First-principles data

| Crystal | Space group | Case | Theory | Remark | Result |
|---|---|---|---|---|---|
| WFe4 | Fmmm | - | EAM (force field) | - | V/N 12.4 Å³ per atom |
| Ge5S2SnTe4 | Cm | - | LDA | doubtful: it includes the strain energy of another functional's geometry | E_form -0.19 eV per atom |
| AlGaHf4Ni4Sb2 | I-4 | - | PBEsol | - | E_form -0.68 eV per atom |
| CdMgSeTe | I212121 | - | HSE06 | - | theoretical band-gap energy 2.14 eV |
| HfPtZn2 | F-43m | - | MACE-MPA-0 (machine-learned potential) | - | V/N 16.3 Å³ per atom |
| F2INa | P63/mmc | - | vdW-DF3-opt1 | doubtful | lowest zone-centre optic mode frequency (negative when imaginary) -84.22 cm^-1 |
| ordered Be2Si0.5Ge0.5 | R-3m | - | r²SCAN | - | ρ 3.011 g/cc; avg. NN distance rNN 2.295 Å; unit-cell edge length a 3.765 Å; c-axis length 18.43 Å; average of the 4 shortest interatomic distances from the Be site 2.305 Å |
| Ag2BrCl3CsRb | Cm | - | PBEsol | - | εs 7.2 |
| AsIrTe | P213 | - | DSH | - | theoretical band-gap energy 1.45 eV |
| ScAlN2 | P-4m2 | -1% biaxial strain in the (110) plane | HSE06 | - | theoretical band-gap energy 3.29 eV |
| B2Nb4PSn | P-6m2 | - | r²SCAN | - | average DOS within approximately ±0.2 eV of the Fermi level 0.376 states/eV per atom |
| AgBa2O6Sb | I4/m | - | N12 | - | E_form -1.70 eV per atom |